1. amorphous InGaZnO4 of low density (5.53 g/cm³), O atom (bonded to 2 In and 2 Zn at 1.98 to 2.19 Å), defect-free, quenched sample 1: r2SCAN with semicore states (remark: such values missed their lab check; a learned potential made the glass) C_Q(¹⁷O) -3.97 MHz